Simulation summary

r2SCAN+rVV10 gives polar o-Hf0.25Zr0.75O2 with 3.12% of the cations replaced by Ba and 1.56% of the O sites left vacant as compensation (stress-free, one quasi-random Zr24Hf7BaO63 cell, uniform polarization reversal with oxygen crossing the cation planes, through Pbcm) a mean anion displacement between the two polarization states, relative to the cations of 0.674 Å and an effective charge per anion over the polarisation reversal path of -2.04 e.

r2SCAN+rVV10 predicts that polar o-HfO2 with 12.5% of the cations replaced by Ho and 3.12% of the O sites left vacant as compensation (stress-free, one quasi-random Hf28Ho4O62 cell, uniform polarization reversal with oxygen crossing the cation planes, through Pbcm) has a mean anion displacement between the two polarization states, relative to the cations of 0.756 Å and an effective charge per anion over the polarisation reversal path of -2.02 e.

r2SCAN+rVV10 gives wurtzite GaN co-doped with Mg (16.7% of cation sites) and Ti (16.7% of cation sites) ((0001) film at +2% biaxial strain, one quasi-random Ga32Mg8Ti8N48 cell, uniform polarization reversal through the layered hexagonal structure) a mean anion displacement between the two polarization states, relative to the cations of 1.146 Å and an effective charge per anion over the polarisation reversal path of -3.10 e.

r2SCAN+rVV10 predicts that polar orthorhombic (Pca21) HfO2 with Y on 12.5% of the cation sites and Mo on 6.25% of the cation sites (stress-free, one quasi-random Hf26Y4Mo2O64 cell, uniform polarization reversal through the tetragonal structure) has a mean anion displacement between the two polarization states, relative to the cations of 0.531 Å and an effective charge per anion over the polarisation reversal path of -1.94 e.

r2SCAN+rVV10 predicts that polar orthorhombic (Pca21) Hf0.5Zr0.5O2 with Y on 6.25% of the cation sites and Ta on 6.25% of the cation sites ((001) film at -2% biaxial strain, one quasi-random Hf14Zr14Y2Ta2O64 cell, uniform polarization reversal with oxygen crossing the cation planes, through Pbcm) has a mean anion displacement between the two polarization states, relative to the cations of 0.687 Å and an effective charge per anion over the polarisation reversal path of -1.97 e.

r2SCAN+rVV10 gives wurtzite GaN co-doped with Ca (16.7% of cation sites) and Hf (16.7% of cation sites) ((0001) film at -2% biaxial strain, one quasi-random Ga32Ca8Hf8N48 cell, uniform polarization reversal through the layered hexagonal structure) a mean anion displacement between the two polarization states, relative to the cations of 1.323 Å and an effective charge per anion over the polarisation reversal path of -2.95 e.

r2SCAN+rVV10 gives wurtzite AlN with Mg on 25% of the cation sites and Zr on 25% of the cation sites, with the dopants filling adjacent basal planes in turn (stress-free, Al24Mg12Zr12N48 cell, uniform polarization reversal through the layered hexagonal structure) a mean anion displacement between the two polarization states, relative to the cations of 1.246 Å and an effective charge per anion over the polarisation reversal path of -2.86 e.

r2SCAN+rVV10 gives polar orthorhombic (Pca21) HfO2 with Si on 6.25% of the cation sites and Sn on 6.25% of the cation sites (stress-free, one quasi-random Hf28Si2Sn2O64 cell, uniform polarization reversal with oxygen crossing the cation planes, through Pbcm) (remark: the polar phase is strongly distorted) a mean anion displacement between the two polarization states, relative to the cations of 0.904 Å and an effective charge per anion over the polarisation reversal path of -2.04 e.